First-principles data

formula, symmetry, theory, remark, formation energy [eV per atom]
spinel cadmium thioaluminate, -, WC, doubtful: it includes the strain energy of another functional's geometry, -1.05
Ga2Te2Se, Cc, MACE-MPA-0 (machine-learned potential), -, -0.44
V2ZrHfS8, "P1, triclinic", PBEsol, -, -1.07
Y2Ga2AlN5, Cm, PET-OMAD-S (machine-learned potential), -, -0.96